We ran r²SCAN+rVV10 on a neutral Sb atom on N's site in clean (10-10) surface of AlN (1.23 nm² surface cell) (remark: this method missed its lab check; includes a rearrangement of the surface) and found that its surface segregation energy from the 6th atomic layer, negative if favorable is -6.98 eV, its segregation energy from the sixth atomic layer to the second atomic layer, negative if favourable is -4.86 eV, its segregation energy from the sixth atomic layer to the third atomic layer, negative if favourable is -0.88 eV and its segregation energy from the sixth to the fourth atomic layer, negative if favourable is -0.28 eV.
We ran ωB97M-V//r²SCAN+rVV10 on a neutral Bi atom on Sb's site in clean (110) surface of InSb (1.80 nm² surface cell) (remark: r2SCAN+rVV10 missed its lab check) and found that its surface segregation energy from the 6th atomic layer, negative if favorable is -0.30 eV, its segregation energy from the sixth atomic layer to the second atomic layer, negative if favourable is -0.01 eV, its segregation energy from the sixth atomic layer to the third atomic layer, negative if favourable is -0.03 eV and its segregation energy from the sixth to the fourth atomic layer, negative if favourable is 0.00 eV.